DFT results

compound & symmetry & case & method & remark & result \\
\hline
Al$_{2}$Mo$_{3}$Ti$_{2}$Ta & C2 & - & SevenNet-l3i5 (machine-learned potential) & - & lowest optical phonon frequency at Γ (imaginary shown as negative) 100.9 cm-1 \\
GaNi$_{2}$Mg & P4/mmm & - & PET-OMat-S (machine-learned potential) & - & lowest optical phonon frequency at Γ (imaginary shown as negative) 148.2 cm-1 \\
HfBa$_{2}$S$_{2}$Te$_{2}$ & I4/mmm & - & GGA-PBEsol & - & lowest optical phonon frequency at Γ (imaginary shown as negative) 50.83 cm-1 \\
BaAgSn3 & I4mm & - & GGA-PBEsol & - & lowest optical phonon frequency at Γ (imaginary shown as negative) 53.13 cm-1 \\
AgCsF$_{6}$ & R$\bar{3}$m & P = 1.5 GPa & GGA-PBEsol & - & lowest optical phonon frequency at Γ (imaginary shown as negative) -46.15 cm-1; average ε$_{∞}$ 2.989; mean long-wavelength refractive index 1.729 \\
CaSrSb & I4/mmm & P = 4 GPa & LDA+SOC & - & lowest optical phonon frequency at Γ (imaginary shown as negative) 67.08 cm-1 \\
SiGe & P2$_{1}$ & uniaxial [100] strain of -3% & r²SCAN & - & lowest optical phonon frequency at Γ (imaginary shown as negative) 73.96 cm-1; average ε$_{∞}$ 21.36; mean long-wavelength refractive index 4.622 \\
Al$_{2}$In$_{4}$P$_{3}$Sb$_{3}$ & P3m1 & uniaxial [11$\bar{2}$0] strain of -1.6% & MACE-MPA-0 (machine-learned potential) & - & lowest optical phonon frequency at Γ (imaginary shown as negative) 25.43 cm-1 \\
Ag$_{2}$NaKSe$_{2}$ & P$\bar{3}$m1 & - & PET-OMAD-S (machine-learned potential) & - & lowest optical phonon frequency at Γ (imaginary shown as negative) 42.89 cm-1 \\
Mg2Co3Ga & R-3m & +2% biaxial strain in the (0001) plane & r²SCAN & - & lowest optical phonon frequency at Γ (imaginary shown as negative) 141.6 cm-1 \\
Pb$_{2}$ZnMgBr$_{8}$ & C2/m & uniaxial [010] strain of -1.5% & PET-MAD-S 1.6+D3(BJ) (machine-learned potential) & - & lowest optical phonon frequency at Γ (imaginary shown as negative) 30.61 cm-1 \\
InTi$_{2}$LuC & P4/mmm & - & PET-OMat-S (machine-learned potential) & - & lowest optical phonon frequency at Γ (imaginary shown as negative) 96.35 cm-1 \\
MoW$_{4}$Nb & C2/m & - & HSE & - & lowest optical phonon frequency at Γ (imaginary shown as negative) 155.8 cm-1 \\
hexagonal ordered Ba$_{0.5}$Ca$_{0.5}$O & P6$_{3}$/mmc & - & r2SCAN+D3(BJ)-ATM & - & lowest optical phonon frequency at Γ (imaginary shown as negative) 69.68 cm-1; average ε$_{∞}$ 3.984; mean long-wavelength refractive index 1.996; double refraction (n$_{e}$ − n$_{o}$) 0.008 \\
InIr$_{2}$Y$_{2}$ & Immm & +1.5% (100) biaxial strain & PET-OMAD-S (machine-learned potential) & - & lowest optical phonon frequency at Γ (imaginary shown as negative) 85.30 cm-1 \\
Gd3ScO & Pm-3m & - & HSE & not the ground state & lowest optical phonon frequency at Γ (imaginary shown as negative) 94.07 cm-1 \\
CdSbI & P21/m & - & optB88-vdW & - & lowest optical phonon frequency at Γ (imaginary shown as negative) 17.51 cm-1 \\
antiperovskite SnCa$_{3}$O & Pm$\bar{3}$m & - & CHGNet 0.3.0 (machine-learned potential) & - & lowest optical phonon frequency at Γ (imaginary shown as negative) -184.7 cm-1 \\
rhombohedral bismuth ferrite & - & uniaxial [0001] strain of -0.5% & GGA-PBEsol & - & lowest optical phonon frequency at Γ (imaginary shown as negative) 90.32 cm-1 \\
TaLaBa$_{2}$O$_{6}$ & C2/m & - & r²SCAN & - & lowest optical phonon frequency at Γ (imaginary shown as negative) 62.46 cm-1 \\
LiPdZr$_{4}$ & P4/mmm & - & PET-OMat-S (machine-learned potential) & - & lowest optical phonon frequency at Γ (imaginary shown as negative) 68.01 cm-1 \\
PbHgAg$_{2}$Se$_{2}$Te$_{2}$ & Fmm2 & - & PET-OMAD-S (machine-learned potential) & metallic, and in good metals electrons carry most of the heat; the lattice part leaves out scattering by electrons, so may be too high & lowest optical phonon frequency at Γ (imaginary shown as negative) 18.51 cm-1; mean phonon thermal conductivity κ$_{ph}$ at a temperature of 300 K 0.362 W/m-K; isotropic average of the lattice thermal conductivity tensor at 300 K in the absence of isotopic disorder 0.362 W/m-K \\
TlNa$_{2}$PO$_{4}$ & I$\bar{4}$2m & - & MACE-MPA-0 (machine-learned potential) & - & lowest optical phonon frequency at Γ (imaginary shown as negative) 32.69 cm-1 \\
ZnCaPN & P4/nmm & - & HSE03 & - & lowest optical phonon frequency at Γ (imaginary shown as negative) -167.3 cm-1 \\